Computed values

r²SCAN gives Zr12(CN)C7PN3 (P3m1) (no spin) a formation energy per atom of -1.13 eV/atom.

r²SCAN+rVV10 predicts that Ca3TeO6 (R-3) has a formation energy per atom of -2.69 eV/atom.

r²SCAN gives Mg2GeSe4 (Pnma) a formation energy per atom of -0.99 eV/atom.

r²SCAN gives orthorhombic TiP$_4$O$_{12}$ (Pbcn) a formation energy per atom of -2.44 eV/atom.

r²SCAN gives tetragonal ScIn$_2$Sn (P4/mmm) a formation energy per atom of -0.34 eV/atom.

r²SCAN gives tetragonal Tm$_3$Ru$_2$Cd (P4/mmm) a formation energy per atom of -0.51 eV/atom.

r²SCAN+rVV10 predicts that rhombohedral CrGeTe$_3$ (R-3) has a formation energy per atom of -0.30 eV/atom.

r²SCAN gives URh2Sn (I4/mmm) a formation energy per atom of -0.56 eV/atom.

r²SCAN+rVV10 gives orthorhombic BiInTe (Pbam) a formation energy per atom of -0.31 eV/atom.

r²SCAN+rVV10 gives monoclinic RbGaSe$_2$ (C2/c) a formation energy per atom of -1.10 eV/atom.

r²SCAN+rVV10 predicts that orthorhombic Rb$_3$PaSe$_4$ (Cmmm) has a formation energy per atom of -1.55 eV/atom.

r²SCANh predicts that monoclinic Mg$_7$Zn$_{16}$GeS$_{24}$ (Pm) has a formation energy per atom of -1.15 eV/atom.

r²SCAN gives orthorhombic CrOF (Pmmn) a formation energy per atom of -2.69 eV/atom.

r²SCAN gives orthorhombic HoNiAl$_4$ (Cmcm) a formation energy per atom of -0.59 eV/atom.

r²SCAN predicts that triclinic K$_2$MgWO$_2$(AsO$_4$)$_2$ (P1) has a formation energy per atom of -2.07 eV/atom.

r²SCANh predicts that trigonal ordered ZnSn$_{0.125}$Ge$_{0.875}$TeO$_6$ (P312) has a formation energy per atom of -1.43 eV/atom.